{"compound": "lone Pt adatom at a step of Rh(100) whose edge runs along a close-packed row", "method": "transition-state theory on r²SCAN+rVV10 with PBEsol's prefactor", "remark": "this method missed its lab check on barriers; the program warned about an electronic state; the slab's magnetism may be an artefact", "rate per path of hopping along the step's foot (25 °C) [s⁻¹]": 13, "rate per path of hopping along the step's foot (100 °C) [s⁻¹]": 2500, "rate per path of hopping along the step's foot (250 °C) [s⁻¹]": 1e+06, "rate per path of hopping along the step's foot (400 °C) [s⁻¹]": 2.9e+07}
{"compound": "amorphous In-Ga-Zn oxide (In:Ga:Zn = 1:3:6)", "system": "O atom (bonded to 3 Zn at 1.86 to 1.89 Å), defect-free, quenched sample 7", "method": "DFT-r2SCAN", "remark": "such values missed their lab check; a learned potential made the glass", "quadrupole coupling C_Q of ¹⁷O [MHz]": 4.38, "field-gradient asymmetry η": 0.09}
{"compound": "sublimation 1/2 In2(C2H6NO)2(Et)4(s) → InC6H16NO(g) (C2H6NO has SMILES NCC[O-])", "system": "molecular solid, P21/c, 2 f.u. per primitive cell, assumed isostructural with the aluminum analogue", "method": "rev-vdW-DF2", "remark": "this method missed its lab check on differences between like compounds", "change in zero-point energy on sublimation [kJ/mol]": -2.9}
{"compound": "single Ag adatom on 1.5% biaxially tensile-strained Mo(110)", "method": "DFT-PBEsol", "remark": "not checked against measurements", "hopping diffusion barrier in the easiest direction [eV]": 0.196}
{"compound": "β-Si3N4(10-10) (NH2: 4.5 nm⁻², NH: 4.5 nm⁻²)", "system": "etch step (*N)3Si(NH2) + HF(g) + H2O(g) → (*N)3SiF + H2O(g) + NH3(g) (HF replacing NH2, with H2O as the proton's relay), lateral cell size: 1.32 nm²", "method": "r²SCAN+rVV10", "remark": "this method missed its lab check on barriers; a proton is already shared or passed in the adsorbed state", "activation barrier (from the adsorbed state) [eV]": 0.84}
{"compound": "gaseous WS2", "system": "name: tungsten disulfide", "method": "G0W0@ωB97X-D3(BJ)//ωB97X-D3(BJ)", "remark": "not checked against measurements; a ground state's spin is unsure", "binding energy of occupied level 1 (counted from the highest, with levels of like energy grouped) [eV]": 8.2, "binding energy of occupied level 2 (counted from the highest, with levels of like energy grouped) [eV]": 9.3, "binding energy of occupied level 3 (counted from the highest, with levels of like energy grouped) [eV]": 9.5, "binding energy of occupied level 4 (counted from the highest, with levels of like energy grouped) [eV]": 10.2, "binding energy of occupied level 5 (counted from the highest, with levels of like energy grouped) [eV]": 10.7, "binding energy of occupied level 6 (counted from the highest, with levels of like energy grouped) [eV]": 10.8}
{"compound": "reaction Al(CH3CH(CH2)CH3)I* → AlI* + CH3CH(CH2)CH3* on Al/Cu-terminated θ-CuAl2(101)", "method": "optB88-vdW//rev-vdW-DF2", "remark": "the same calculation in rev-vdW-DF2 missed its lab check", "activation barrier from the adsorbed reactant [eV]": 0.90}
{"compound": "HfZrO4", "space_group": "Pc, no. 7", "system": "substitutional rhodium on the hafnium site (Rh_Hf), total spin moment of 1 μB in the -2 charge state and 0 μB in the -3 charge state, with a metastable structure in the -2 charge state", "method": "DFT-HSE06", "remark": "such barriers missed their lab check, and real ones can be far lower", "classical capture barrier from the configuration-coordinate curves (electron capture at charge -2) [eV]": 0.15, "Marcus capture barrier (electron capture at charge -2) [eV]": 0.15}
{"compound": "the reaction Si3H8* → SiH3SiH2SiH2* + H* on Si-terminated NbSi2(10-12) precovered with 6.5 Br per nm²", "system": "1.53 nm² cell", "method": "RPBE//rev-vdW-DF2", "remark": "not checked against measurements; the surface itself rearranges; an adsorbed state may be short-lived", "reaction energy (each species adsorbed separately) [eV]": 0.56}
{"compound": "gas-phase electron-impact dissociative ionization Co(CF3)(CO)3 + e⁻ → CO⁺ + Co(CF3)(CO)2 + 2e⁻", "method": "r²SCAN-D4//ωB97X-D3(BJ)", "remark": "not checked against measurements; a ground state's spin is unsure", "thermochemical threshold energy at 0 K [eV]": 15.48}
{"compound": "zinc-blende GaAs", "space_group": "F-43m", "system": "Ga on As's site, net spin 0 μB at charge 0 and 1 μB at charge -1", "method": "HISS", "remark": "the spin is unsure; such barriers missed their lab check, and real ones can be far lower", "Marcus capture barrier (electron capture at charge 0) [eV]": 0.22, "Marcus capture barrier (hole capture at charge -1) [eV]": 0.01}
{"compound": "clean (001)-oriented monoclinic HfO2 surface", "system": "O atom (bonded to C; 3.7 Å above the adsorbate-free surface's top heavy atom) of intact adsorbed Mo(CO)6, surface concentration Γ = 0.95 nm⁻²", "method": "r²SCAN on r²SCAN+rVV10 geometries", "remark": "the surface is metastable, as it has a lower form; a bond of the surface opens", "Bader charge of O (ground state) [e]": -1.12, "Bader charge of O (with the core hole, counting its charge) [e]": -0.67, "adsorbate's gain of Bader electrons with the core hole (which overstates the charge transfer)": 0.14}
{"compound": "hydroxyl-terminated wurtzite ZnO(0001) with bridging OH at a surface density of 5.6 nm⁻²", "system": "C atom (in CHO; bonded to H and O, and to O of the surface) of reacted HCOOH (split into OH (on Zn) and CHO (on O and Zn)), surface concentration Γ = 0.92 nm⁻²", "method": "HSE06 ΔSCF on r²SCAN+rVV10 geometries", "remark": "not checked against measurements; the slab has an unscreened polarization field; other products may be lower; less sure, as electrons probably drifted into a level that the hole pulls down", "core-level C 1s binding-energy shift (relative to C bonded to H and 2 O in gaseous HCOOH) [eV]": -3.68}
{"compound": "CH3OH* → CH3O* + H* on Ru(10-15) precovered with 1.2 dmbd nm⁻²", "system": "1.69 nm² cell, dmbd: 2,3-dimethylbutadiene", "method": "optB88-vdW//rev-vdW-DF2", "remark": "the same calculation in rev-vdW-DF2 missed its lab check on clean surfaces' barriers", "activation barrier from the adsorbed reactant [eV]": 0.47, "reverse activation barrier from the separately adsorbed products [eV]": 1.44}
{"compound": "an O vacancy near the interface of HfO2 on GaAs(110)", "system": "2.0 Å into the amorphous HfO2 from interface 1, the upper (110) face of GaAs against HfO2, at a site bonded to 3 Hf", "method": "DFT-HSE06", "remark": "one site in one model; a lower structure may be missing; this method missed its lab check", "transition level above valence band of GaAs (+2/+1) [eV]": 0.26, "transition level below conduction band of GaAs (+2/+1) [eV]": 0.99, "transition level above valence band of amorphous HfO2 (+2/+1) [eV]": 3.73, "transition level below conduction band of amorphous HfO2 (+2/+1) [eV]": 1.83}
{"compound": "GaSb", "space_group": "F-43m, no. 216", "system": "substitutional S on the Sb site at the Ga-core 90° Shockley partial, Burgers vector 1/6⟨112⟩, line along ⟨110⟩, glide plane (111), core structure: glide set, with the double-period reconstruction, one defect per 17.3 Å of line", "method": "HSE06 on r²SCAN geometries", "remark": "the same calculation in r2SCAN missed its lab check in Si; includes the potential of a charged line, which depends on the cell; an electronic state is unsure", "binding energy to the dislocation (positive if they attract, Fermi level 0.1 eV above the valence band) [eV]": 0.69, "binding energy to the dislocation (positive if they attract, Fermi level 0.68 eV above the valence band) [eV]": 0.69}
{"compound": "indium gallium oxide (amorphous, 3 In per 1 Ga)", "system": "O atom (bonded to 1 In and 2 Ga at 1.84 to 2.12 Å), quenched, defect-free, sample ID 8", "method": "HSE06 on r²SCAN geometries", "remark": "such values missed their lab check; a learned potential made the glass", "quadrupole coupling C_Q of ¹⁷O [MHz]": -5.73}
{"compound": "gaseous InC7H16N in the saturated vapor over solid In2(C5H10N)2(Me)4 (C5H10N has SMILES [NH-]C1CCCC1)", "system": "molecular crystal, space group P21, hypothetical packing copied from the Al analogue", "method": "rev-vdW-DF2", "remark": "this method missed its lab check on differences between like compounds; melting and decomposition are ignored; this method overstates metal-organics' vapor pressures, on average over tenfold; the real compound may be bridged, and far less volatile; this functional's sublimation energies depend on the pseudopotentials", "mole fraction (at the temperature where the vapor pressure is 1 Torr)": 2.4e-06}
{"compound": "aqueous cleavage of the Ge-Ge bond of GeH3-GeH3 (a cluster model of germanium) by water (helped by H3PO4)", "system": "3 extra explicit H2O, [etchant] = 1 M, direct route, no adduct", "method": "r²SCAN-D4/SMD//B3LYP-D4", "remark": "this method missed its lab check; the change with temperature is unreliable; ωB97M-V's barriers for Ge and SiGe are far above those from measured etch rates", "log10 of the Eyring rate per bond in s⁻¹ (80 °C, 1 mol/L of etchant)": -13.6, "log10 of the Eyring rate per bond in s⁻¹ (160 °C, 1 mol/L of etchant)": -10.4}
{"compound": "one Br atom on free-standing graphene with a divacancy whose 4 rim atoms are replaced by O", "method": "RPBE-D3(0) on r²SCAN+rVV10 geometries", "remark": "barely checked against measurements", "binding energy (at its deepest site, against the free atom, positive if bound) [eV]": 1.33, "energy relative to ½ Br2 (at its deepest site) [eV]": -0.22, "energy relative to an adatom on the pristine sheet (at its deepest site) [eV]": -0.53}
{"compound": "4H-SiC", "system": "substitutional chlorine on the carbon site adjacent to substitutional vanadium on the silicon site, on the quasi-cubic site of C and the quasi-cubic site of Si, net spin 2 μB at charge +2 and 3 μB at charge +1", "method": "DFT-HSE06", "remark": "the spin is unsure", "transition level above valence band (+2/+1) [eV]": 2.24, "transition level below conduction band (+2/+1) [eV]": 0.90}
{"compound": "(101) surface of α-cristobalite SiO2 with 4.9 Q³ silanols/nm²", "system": "band of the O-H stretch of hydrogen-bonded OH bonded to Si (the higher in wavenumber of 2 such; one mode per cell) at the reacting site after the step O-H* + Hf(OiPr)4 → O-Hf(OiPr)3* + iPrOH, slab model with a cell area of 1.6 nm²", "method": "DFT-PBEsol", "remark": "not checked against measurements; another conformer than in r2SCAN+rVV10; the product may have lower forms", "infrared intensity (per cell, field normal to the surface) [km/mol]": 240}
{"compound": "wurtzite GaN", "space_group": "P63mc, no. 186", "system": "indium–vacancy defect pair (In_Ga–V_Ga), charge -1, spin 1, about Cs symmetry, nucleus: Ga with 4 N at 1.92 to 1.95 Å, 1.93 Å from the atom with the most spin, mean of 2 alike", "method": "PBEsol on HSE06 geometries", "remark": "the isotropic part lacks core polarization", "isotropic ⁶⁹Ga hyperfine coupling a [MHz]": -38.9, "axial ⁶⁹Ga hyperfine coupling b (A∥ = a + 2b) [MHz]": 1.65}
{"compound": "Mg-doped AlAs (F-43m, 6.8×10²⁰ cm⁻³, 3.12% of Al sites substituted)", "system": "periodic dopants in charge state q = 0, undoped lattice parameters from r2SCAN", "method": "DFT-r2SCAN", "remark": "not checked against measurements", "mean linear lattice strain if the cell were freed [%]": 0.162, "linear lattice strain per dopant density [Å³]": 2.38, "computed change in the band gap from the dopants' lattice strain alone [eV]": 0.007}